Simulation summary

HSE gives NaLi7O8 (Imm2) an average volume per atom of 10.3 Å³ per atom.
HSE predicts that Sr3Ca5 (Cmmm) has a mean density of states in a window of roughly ±0.4 eV centred on EF of 0.928 states/eV per atom, a Voigt–Reuss–Hill shear modulus of 8.44 GPa, a Young's modulus (Voigt–Reuss–Hill average) of 21.22 GPa and a Poisson's ratio νH in the Hill approximation of 0.257.
BEEF-vdW gives LaTa2Fe3(110) surface (P4/mmm) (10.7 Å thick) (remark: doubtful) an E_vac − EF of 3.69 eV.
r2SCAN+rVV10 gives PbN3Br (Pnma) a hole effective mass mh* harmonically averaged over directions of 0.708 m₀.
vdW-DF-cx gives the (10-10) surface of Sc2S3 (R-3c) (7.4 Å film) (remark: doubtful: it includes the strain energy of another functional's geometry) a surface energy of 0.67 J/m2.
PET-OMAD-S (machine-learned potential) predicts that Ba2PtAl2(11-20) surface (R-3m) (4.3 Å thick) has a surface energy of 0.64 J/m2.
GGA-PBEsol gives InSnBr3(10-11) surface (R-3) (12.8 Å thick) an electron affinity (EA) of 3.54 eV.
LDA gives Ga replacing Mg (site 3 of 3) in Mg5Zn3O8 (P2/m) (1 out of 10) (remark: doubtful: it includes the strain energy of another functional's geometry) an energy of substitution of 4.31 eV.